With Boltzmann equation in r²SCAN, we obtain for MnTaO4 in P2/c (temperature: 300) a mean relative phonon linewidth at 300 K (BTE, r2SCAN) of 1.72 % and a wave-like tunneling fraction of the lattice thermal conductivity at 300 K from the Boltzmann transport equation with r2SCAN of 4.44 %.

With Boltzmann equation in r²SCAN+rVV10, we obtain for SrSn3Se4 in No. 6 a mean relative phonon linewidth at 300 K (BTE, r2SCAN) of 9.41 %.

Calculations on ordered InSb0.125As0.875 in No. 216 with Boltzmann equation in r²SCAN yield a mean relative phonon linewidth at 300 K (BTE, r2SCAN) of 1.06 %.

Calculations on As2Te2S in No. 166 with Boltzmann equation in r²SCAN+rVV10 yield a mean relative phonon linewidth at 300 K (BTE, r2SCAN) of 38.94 %.

Calculations on AgSbTe in No. 12 with Boltzmann equation in r²SCAN+rVV10 yield a mean relative phonon linewidth at 300 K (BTE, r2SCAN) of 23.26 %.

Calculations on perovskite BiRhO3 with Boltzmann equation in r²SCAN yield a mean relative phonon linewidth at 300 K (BTE, r2SCAN) of 11.40 %.

Calculations on Y4AuTe3 in Pm-3m (temperature: 300) with Boltzmann equation in r²SCAN+rVV10 yield a mean relative phonon linewidth at 300 K (BTE, r2SCAN) of 1.73 % and a wave-like tunneling fraction of the lattice thermal conductivity at 300 K from the Boltzmann transport equation with r2SCAN of 7.18 %.

With Boltzmann equation in r²SCAN, we obtain for SrIn2As2 in R-3m (temperature: 300) a mean relative phonon linewidth at 300 K (BTE, r2SCAN) of 1.00 % and a wave-like tunneling fraction of the lattice thermal conductivity at 300 K from the Boltzmann transport equation with r2SCAN of 1.39 %.

With Boltzmann equation in r²SCAN, we obtain for Tl2CdGeTe4 in No. 121 a mean relative phonon linewidth at 300 K (BTE, r2SCAN) of 13.53 %.

Calculations on Rb3SeS2 in No. 189 with Boltzmann equation in r²SCAN+rVV10 yield a mean relative phonon linewidth at 300 K (BTE, r2SCAN) of 9.23 %.

With Boltzmann equation in r²SCAN, we obtain for Mn3OF5 in Cmmm (temperature: 300) a mean relative phonon linewidth at 300 K (BTE, r2SCAN) of 3.15 % and a wave-like tunneling fraction of the lattice thermal conductivity at 300 K from the Boltzmann transport equation with r2SCAN of 13.32 %.

Calculations on Zr3Ni3Sb4 in I-43d with Boltzmann equation in r²SCAN yield a mean relative phonon linewidth at 300 K (BTE, r2SCAN) of 0.75 %.

Calculations on LiCrGeO4 in No. 91 (temperature: 300) with Boltzmann equation in r²SCAN yield a mean relative phonon linewidth at 300 K (BTE, r2SCAN) of 0.70 % and a wave-like tunneling fraction of the lattice thermal conductivity at 300 K from the Boltzmann transport equation with r2SCAN of 2.00 %.

With Boltzmann equation in r²SCAN, we obtain for LiMn2(PO4)(P2O7) in C2 a mean relative phonon linewidth at 300 K (BTE, r2SCAN) of 12.51 %.

With Boltzmann equation in r²SCAN, we obtain for SrPb3S4 in No. 166 a mean relative phonon linewidth at 300 K (BTE, r2SCAN) of 8.14 %.

With Boltzmann equation in r²SCAN, we obtain for bismuth oxyselenide in No. 139 a mean relative phonon linewidth at 300 K (BTE, r2SCAN) of 9.45 %.

With Boltzmann equation in r²SCAN, we obtain for Na3Cd2Cl7 in No. 36 a mean relative phonon linewidth at 300 K (BTE, r2SCAN) of 12.43 %.

With Boltzmann equation in r²SCAN, we obtain for strontium cyanate in No. 9 (temperature: 300) a mean relative phonon linewidth at 300 K (BTE, r2SCAN) of 4.33 % and a wave-like tunneling fraction of the lattice thermal conductivity at 300 K from the Boltzmann transport equation with r2SCAN of 44.45 %.

Calculations on Ag2ZnSiO4 in No. 7 with Boltzmann equation in r²SCAN+rVV10 yield a mean relative phonon linewidth at 300 K (BTE, r2SCAN) of 8.05 %.

With Boltzmann equation in r²SCAN+rVV10, we obtain for K3SnTe3 in No. 14 a mean relative phonon linewidth at 300 K (BTE, r2SCAN) of 14.70 %.

With Boltzmann equation in r²SCAN, we obtain for inverse Heusler Fe2CoSi in No. 216 (temperature: 300) a mean relative phonon linewidth at 300 K (BTE, r2SCAN) of 0.40 % and a wave-like tunneling fraction of the lattice thermal conductivity at 300 K from the Boltzmann transport equation with r2SCAN of 1.00 %.

With Boltzmann equation in r²SCAN, we obtain for Rb3TaO4 in No. 62 a mean relative phonon linewidth at 300 K (BTE, r2SCAN) of 14.29 %.

Calculations on Ag2TeS3 in Cc with Boltzmann equation in r²SCAN yield a mean relative phonon linewidth at 300 K (BTE, r2SCAN) of 11.75 %.

With Boltzmann equation in r²SCAN, we obtain for RbZn(SO4)Cl in No. 14 a mean relative phonon linewidth at 300 K (BTE, r2SCAN) of 27.36 %.